Relaxed structures from a DFT study of N on C's site at the Lomer edge dislocation in C (Fd-3m)

They can include metastable forms and reference structures, such as a clean host or a free molecule. Learned potentials proposed many of the starting structures, and made any amorphous part.

The defect in the dipole's cell (C559N, charge +1), relaxed in r2SCAN:
560
Lattice="12.608 -12.6352 -1.2587 12.6073 12.6352 1.2585 0 0 10.0687" pbc="T T T"
C 12.607 -11.273 -0.001
C 13.981 -10.378 -0.001
C 11.469 -10.336 -0.001
C 12.908 -7.665 0
C 15.446 -7.684 0
C 7.974 -7.57 -0.001
C 10.434 -7.633 -0.001
C 11.685 -6.758 -0.001
C 14.19 -6.767 0
C 16.755 -6.776 0
C 6.722 -6.736 -0.001
C 9.222 -6.742 -0.001
C 5.481 -4.231 -0.001
C 7.962 -4.231 -0.001
C 10.396 -4.132 -0.001
C 12.863 -4.069 -0.001
C 15.411 -4.023 0.004
C 18.026 -3.958 0.01
C 20.68 -3.992 -0.004
C 6.721 -3.433 -0.001
C 4.311 -3.304 -0.001
C 9.132 -3.304 -0.001
C 11.554 -3.189 -0.001
C 14.057 -3.143 0
C 16.65 -3.066 0.001
C 22.031 -3.096 -0.004
C 19.36 -2.999 0
C 5.921 -0.847 -0.001
C 7.52 -0.847 -0.001
C 0.983 -0.473 -0.001
C 3.495 -0.545 -0.001
C 9.944 -0.545 -0.001
C 12.453 -0.469 -0.001
C 14.976 -0.413 -0.004
C 23.665 -0.426 -0.001
C 17.549 -0.281 0.003
C 21.058 -0.32 -0.003
C 12.468 -12.16 1.258
C 14.065 -9.483 1.258
C 11.558 -9.444 1.258
C 12.867 -8.562 1.258
C 15.413 -8.597 1.258
C 10.398 -8.504 1.258
C 6.722 -5.901 1.258
C 9.222 -5.895 1.258
C 11.685 -5.875 1.258
C 14.189 -5.859 1.258
C 16.754 -5.846 1.258
C 19.335 -5.846 1.258
C 5.469 -5.066 1.258
C 7.974 -5.067 1.258
C 10.434 -5.003 1.258
C 12.906 -4.965 1.258
C 15.446 -4.938 1.258
C 18.04 -4.897 1.258
C 6.721 -2.624 1.258
C 4.377 -2.438 1.258
C 9.065 -2.438 1.258
C 11.46 -2.296 1.258
C 13.961 -2.248 1.258
C 19.559 -2.181 1.258
C 22.113 -2.2 1.258
C 16.532 -2.146 1.258
C 5.636 -1.674 1.258
C 7.806 -1.674 1.258
C 3.315 -1.433 1.258
C 10.125 -1.432 1.258
C 12.593 -1.356 1.258
C 15.107 -1.294 1.258
C 23.532 -1.311 1.258
C 20.905 -1.208 1.258
N 17.633 -1.115 1.258
C 5.167 1.191 1.258
C 8.274 1.19 1.258
C 2.533 1.312 1.258
C 10.906 1.312 1.258
C 13.437 1.367 1.258
C 15.905 1.448 1.258
C 22.738 1.432 1.258
C 18.235 1.681 1.258
C 20.411 1.668 1.258
C 6.721 2.076 1.258
C 3.976 2.188 1.258
C 9.466 2.186 1.258
C 12.066 2.258 1.258
C 14.573 2.307 1.258
C 16.975 2.445 1.258
C 21.673 2.434 1.258
C 19.327 2.622 1.258
C 5.428 4.909 1.258
C 8.018 4.906 1.258
C 10.608 4.946 1.257
C 13.143 4.97 1.258
C 15.615 5.005 1.258
C 18.075 5.067 1.258
C 6.724 5.85 1.258
C 9.303 5.851 1.257
C 11.864 5.864 1.257
C 14.366 5.878 1.258
C 16.828 5.895 1.258
C 15.655 8.503 1.258
C 10.655 8.597 1.256
C 13.191 8.564 1.257
C 14.497 9.445 1.258
C 11.996 9.485 1.257
C 12.606 -11.273 2.517
C 13.98 -10.378 2.517
C 11.469 -10.337 2.516
C 12.908 -7.665 2.516
C 15.446 -7.684 2.516
C 7.974 -7.571 2.516
C 10.434 -7.633 2.516
C 11.685 -6.759 2.516
C 14.19 -6.767 2.516
C 16.754 -6.776 2.516
C 6.722 -6.736 2.516
C 9.222 -6.742 2.516
C 5.481 -4.231 2.517
C 7.962 -4.231 2.517
C 10.396 -4.133 2.517
C 12.862 -4.069 2.517
C 15.411 -4.023 2.512
C 18.026 -3.958 2.506
C 20.68 -3.992 2.52
C 6.721 -3.433 2.517
C 4.311 -3.304 2.517
C 9.132 -3.304 2.517
C 11.554 -3.189 2.517
C 14.057 -3.143 2.516
C 16.65 -3.066 2.514
C 22.031 -3.096 2.52
C 19.36 -2.999 2.516
C 5.921 -0.847 2.517
C 7.52 -0.847 2.517
C 0.983 -0.473 2.517
C 3.495 -0.545 2.517
C 9.944 -0.545 2.517
C 12.453 -0.469 2.517
C 14.976 -0.413 2.52
C 23.665 -0.426 2.517
C 17.549 -0.281 2.513
C 21.058 -0.32 2.519
C 4.999 0.313 2.517
C 8.441 0.313 2.517
C 2.393 0.427 2.517
C 11.046 0.428 2.517
C 13.574 0.481 2.518
C 22.561 0.544 2.516
C 16.074 0.565 2.519
C 18.514 0.844 2.504
C 20.126 0.836 2.512
C 6.721 3.001 2.517
C 4.042 3.092 2.517
C 9.401 3.09 2.517
C 11.984 3.152 2.517
C 14.488 3.197 2.517
C 16.913 3.308 2.517
C 21.74 3.301 2.516
C 19.327 3.431 2.516
C 5.41 3.975 2.517
C 8.034 3.973 2.517
C 10.639 4.034 2.517
C 13.182 4.074 2.517
C 15.649 4.136 2.517
C 18.087 4.231 2.516
C 20.569 4.229 2.516
C 16.829 6.741 2.517
C 9.31 6.775 2.517
C 11.867 6.77 2.517
C 14.368 6.76 2.517
C 15.618 7.633 2.517
C 8.032 7.722 2.517
C 10.615 7.686 2.517
C 13.148 7.668 2.517
C 14.587 10.337 2.517
C 12.082 10.379 2.517
C 13.451 11.276 2.517
C 12.467 -12.16 3.775
C 14.065 -9.483 3.775
C 11.558 -9.444 3.775
C 12.867 -8.562 3.775
C 15.413 -8.597 3.775
C 10.398 -8.504 3.775
C 6.722 -5.901 3.775
C 9.221 -5.895 3.775
C 11.685 -5.875 3.775
C 14.19 -5.858 3.773
C 16.755 -5.845 3.772
C 19.333 -5.844 3.774
C 5.469 -5.067 3.775
C 7.974 -5.067 3.775
C 10.434 -5.003 3.775
C 12.906 -4.965 3.775
C 15.447 -4.938 3.773
C 18.039 -4.894 3.772
C 6.721 -2.624 3.775
C 4.376 -2.438 3.775
C 9.066 -2.438 3.775
C 11.463 -2.297 3.775
C 13.971 -2.25 3.776
C 16.575 -2.177 3.776
C 22.087 -2.187 3.777
C 19.349 -2.065 3.769
C 5.636 -1.674 3.775
C 7.806 -1.674 3.775
C 3.315 -1.433 3.775
C 10.126 -1.433 3.775
C 12.597 -1.357 3.776
C 15.127 -1.302 3.776
C 23.525 -1.31 3.776
C 17.757 -1.184 3.761
C 20.891 -1.192 3.776
C 5.167 1.191 3.775
C 8.274 1.19 3.775
C 2.533 1.312 3.775
C 10.906 1.312 3.776
C 13.438 1.366 3.776
C 15.908 1.444 3.779
C 22.737 1.432 3.775
C 18.235 1.671 3.774
C 20.411 1.668 3.773
C 6.721 2.076 3.775
C 3.976 2.188 3.775
C 9.466 2.186 3.776
C 12.067 2.257 3.776
C 14.575 2.305 3.777
C 16.977 2.441 3.775
C 21.673 2.434 3.773
C 19.325 2.619 3.771
C 5.428 4.909 3.775
C 8.018 4.906 3.775
C 10.608 4.946 3.776
C 13.143 4.97 3.776
C 15.615 5.005 3.776
C 18.076 5.066 3.775
C 6.724 5.85 3.775
C 9.303 5.851 3.776
C 11.864 5.864 3.776
C 14.366 5.877 3.776
C 16.829 5.894 3.775
C 15.655 8.503 3.775
C 10.655 8.597 3.777
C 13.191 8.564 3.776
C 14.497 9.445 3.775
C 11.996 9.485 3.776
C 12.607 -11.273 5.034
C 13.981 -10.378 5.034
C 11.469 -10.336 5.034
C 12.908 -7.665 5.033
C 15.447 -7.684 5.033
C 7.973 -7.572 5.034
C 10.434 -7.634 5.034
C 11.685 -6.759 5.034
C 14.191 -6.767 5.033
C 16.755 -6.775 5.033
C 6.722 -6.737 5.034
C 9.221 -6.743 5.034
C 5.481 -4.231 5.034
C 7.962 -4.231 5.034
C 10.397 -4.133 5.034
C 12.863 -4.069 5.034
C 15.411 -4.028 5.033
C 18.02 -3.963 5.032
C 20.648 -3.969 5.034
C 6.721 -3.433 5.034
C 4.31 -3.304 5.034
C 9.133 -3.304 5.034
C 11.555 -3.19 5.034
C 14.06 -3.145 5.034
C 16.647 -3.083 5.033
C 22.016 -3.09 5.035
C 19.333 -2.994 5.031
C 5.922 -0.847 5.034
C 7.52 -0.847 5.034
C 0.982 -0.472 5.034
C 3.495 -0.545 5.034
C 9.946 -0.545 5.034
C 12.457 -0.471 5.034
C 14.99 -0.42 5.035
C 23.663 -0.425 5.034
C 17.597 -0.305 5.029
C 21.056 -0.312 5.034
C 4.999 0.313 5.034
C 8.442 0.313 5.034
C 2.393 0.427 5.034
C 11.047 0.427 5.034
C 13.579 0.478 5.034
C 22.559 0.546 5.034
C 16.091 0.552 5.034
C 18.525 0.846 5.032
C 20.127 0.844 5.033
C 6.721 3.001 5.034
C 4.042 3.092 5.034
C 9.401 3.09 5.034
C 11.985 3.151 5.034
C 14.489 3.195 5.035
C 16.914 3.306 5.034
C 21.74 3.301 5.033
C 19.327 3.429 5.032
C 5.41 3.975 5.034
C 8.034 3.973 5.034
C 10.639 4.034 5.034
C 13.183 4.074 5.034
C 15.65 4.134 5.034
C 18.087 4.23 5.033
C 20.568 4.228 5.033
C 16.829 6.741 5.034
C 9.307 6.779 5.035
C 11.866 6.771 5.035
C 14.367 6.76 5.034
C 15.618 7.633 5.034
C 8.026 7.726 5.038
C 10.613 7.686 5.036
C 13.147 7.668 5.034
C 14.586 10.338 5.034
C 12.078 10.381 5.034
C 13.449 11.276 5.034
C 12.467 -12.16 6.292
C 14.065 -9.483 6.292
C 11.558 -9.444 6.292
C 12.867 -8.562 6.292
C 15.414 -8.597 6.292
C 10.398 -8.504 6.293
C 6.722 -5.901 6.292
C 9.221 -5.895 6.292
C 11.685 -5.875 6.292
C 14.19 -5.859 6.292
C 16.754 -5.847 6.292
C 19.331 -5.843 6.292
C 5.469 -5.067 6.292
C 7.974 -5.067 6.292
C 10.434 -5.003 6.292
C 12.906 -4.966 6.292
C 15.446 -4.941 6.292
C 18.037 -4.899 6.292
C 6.721 -2.624 6.292
C 4.376 -2.438 6.292
C 9.066 -2.438 6.292
C 11.464 -2.297 6.292
C 13.974 -2.251 6.292
C 16.579 -2.18 6.292
C 22.082 -2.184 6.292
C 19.335 -2.068 6.292
C 5.636 -1.674 6.292
C 7.806 -1.674 6.292
C 3.315 -1.433 6.292
C 10.127 -1.433 6.292
C 12.6 -1.358 6.292
C 15.133 -1.305 6.292
C 23.523 -1.309 6.292
C 17.768 -1.186 6.292
C 20.888 -1.189 6.292
C 5.167 1.191 6.292
C 8.274 1.19 6.292
C 2.533 1.312 6.292
C 10.907 1.312 6.292
C 13.44 1.365 6.292
C 15.915 1.438 6.292
C 22.738 1.434 6.292
C 18.24 1.674 6.292
C 20.413 1.672 6.292
C 6.72 2.077 6.292
C 3.975 2.188 6.292
C 9.466 2.186 6.292
C 12.068 2.257 6.292
C 14.578 2.302 6.292
C 16.98 2.439 6.292
C 21.674 2.436 6.292
C 19.327 2.622 6.292
C 5.427 4.91 6.292
C 8.017 4.907 6.292
C 10.607 4.947 6.293
C 13.143 4.97 6.293
C 15.616 5.004 6.292
C 18.076 5.065 6.292
C 6.723 5.851 6.292
C 9.301 5.853 6.294
C 11.863 5.864 6.293
C 14.366 5.877 6.292
C 16.829 5.894 6.292
C 15.654 8.503 6.292
C 10.645 8.601 6.293
C 13.189 8.565 6.293
C 14.495 9.445 6.292
C 11.991 9.486 6.293
C 22.016 -3.09 7.55
C 14.99 -0.42 7.55
C 21.056 -0.312 7.55
C 14.489 3.195 7.55
C 12.607 -11.273 7.551
C 13.981 -10.378 7.551
C 11.469 -10.336 7.551
C 12.908 -7.665 7.551
C 15.447 -7.683 7.551
C 7.974 -7.571 7.551
C 10.434 -7.633 7.551
C 11.685 -6.759 7.551
C 14.191 -6.767 7.551
C 16.755 -6.775 7.551
C 6.722 -6.736 7.551
C 9.222 -6.742 7.551
C 5.481 -4.231 7.551
C 7.962 -4.231 7.551
C 10.397 -4.133 7.551
C 12.863 -4.069 7.551
C 15.411 -4.028 7.551
C 18.02 -3.963 7.553
C 20.648 -3.969 7.551
C 6.721 -3.433 7.551
C 4.31 -3.304 7.551
C 9.133 -3.304 7.551
C 11.555 -3.19 7.551
C 14.06 -3.145 7.551
C 16.647 -3.083 7.551
C 19.333 -2.994 7.553
C 5.922 -0.847 7.551
C 7.52 -0.847 7.551
C 0.982 -0.472 7.551
C 3.495 -0.545 7.551
C 9.946 -0.545 7.551
C 12.457 -0.471 7.55
C 23.663 -0.425 7.55
C 17.597 -0.305 7.555
C 4.999 0.313 7.551
C 8.442 0.313 7.551
C 2.393 0.427 7.551
C 11.047 0.427 7.551
C 13.579 0.478 7.55
C 22.559 0.546 7.551
C 16.092 0.552 7.551
C 18.525 0.846 7.552
C 20.127 0.844 7.552
C 6.721 3.001 7.551
C 4.042 3.093 7.551
C 9.4 3.091 7.551
C 11.985 3.151 7.551
C 16.914 3.306 7.55
C 21.74 3.301 7.551
C 19.327 3.429 7.552
C 5.41 3.975 7.551
C 8.033 3.973 7.551
C 10.638 4.035 7.551
C 13.183 4.073 7.55
C 15.65 4.134 7.551
C 18.087 4.23 7.551
C 20.568 4.228 7.552
C 16.829 6.741 7.551
C 9.302 6.783 7.551
C 11.864 6.772 7.551
C 14.367 6.76 7.551
C 15.617 7.633 7.551
C 8.019 7.732 7.551
C 10.61 7.689 7.551
C 13.146 7.668 7.551
C 14.585 10.338 7.551
C 12.076 10.382 7.551
C 13.449 11.276 7.551
C 12.468 -12.16 8.809
C 14.065 -9.483 8.809
C 11.558 -9.444 8.81
C 12.867 -8.562 8.81
C 15.413 -8.597 8.81
C 10.398 -8.504 8.81
C 6.722 -5.901 8.809
C 9.222 -5.895 8.809
C 11.685 -5.875 8.809
C 14.19 -5.858 8.811
C 16.755 -5.845 8.812
C 19.333 -5.844 8.811
C 5.469 -5.066 8.809
C 7.974 -5.067 8.809
C 10.434 -5.003 8.809
C 12.906 -4.965 8.81
C 15.447 -4.938 8.811
C 18.039 -4.894 8.812
C 6.721 -2.624 8.809
C 4.376 -2.438 8.809
C 9.066 -2.438 8.809
C 11.463 -2.297 8.809
C 13.971 -2.25 8.809
C 16.575 -2.177 8.809
C 22.087 -2.187 8.807
C 19.349 -2.065 8.816
C 5.636 -1.674 8.809
C 7.806 -1.674 8.809
C 3.315 -1.433 8.809
C 10.126 -1.433 8.809
C 12.597 -1.357 8.809
C 15.127 -1.302 8.808
C 23.525 -1.31 8.809
C 17.757 -1.184 8.823
C 20.891 -1.192 8.808
C 5.167 1.191 8.809
C 8.274 1.19 8.809
C 2.533 1.312 8.809
C 10.906 1.312 8.809
C 13.438 1.366 8.808
C 15.908 1.444 8.806
C 22.738 1.432 8.81
C 18.235 1.671 8.811
C 20.411 1.668 8.812
C 6.72 2.077 8.809
C 3.975 2.188 8.809
C 9.466 2.186 8.809
C 12.067 2.257 8.809
C 14.575 2.305 8.808
C 16.977 2.441 8.81
C 21.673 2.434 8.811
C 19.326 2.619 8.813
C 5.427 4.91 8.81
C 8.017 4.907 8.809
C 10.607 4.947 8.809
C 13.143 4.97 8.809
C 15.615 5.005 8.809
C 18.076 5.066 8.809
C 6.723 5.851 8.809
C 9.301 5.853 8.808
C 11.863 5.864 8.809
C 14.366 5.877 8.809
C 16.828 5.894 8.809
C 15.654 8.503 8.809
C 10.645 8.601 8.809
C 13.189 8.565 8.809
C 14.495 9.445 8.809
C 11.991 9.486 8.809
C 4.999 0.313 10.068
C 8.441 0.313 10.068
C 2.393 0.427 10.068
C 11.046 0.428 10.068
C 13.574 0.481 10.067
C 22.561 0.544 10.069
C 16.074 0.565 10.065
C 18.514 0.844 10.081
C 20.126 0.836 10.072
C 6.721 3.001 10.068
C 4.042 3.092 10.068
C 9.401 3.09 10.068
C 11.984 3.152 10.068
C 14.488 3.196 10.067
C 16.913 3.308 10.067
C 21.74 3.301 10.068
C 19.327 3.431 10.069
C 5.41 3.975 10.068
C 8.034 3.973 10.068
C 10.638 4.034 10.067
C 13.182 4.074 10.067
C 15.649 4.136 10.068
C 18.087 4.231 10.068
C 20.569 4.229 10.068
C 16.829 6.741 10.068
C 9.307 6.779 10.066
C 11.866 6.771 10.067
C 14.367 6.76 10.068
C 15.618 7.633 10.068
C 8.026 7.726 10.064
C 10.613 7.686 10.066
C 13.147 7.668 10.067
C 14.586 10.338 10.068
C 12.078 10.381 10.067
C 13.449 11.276 10.068
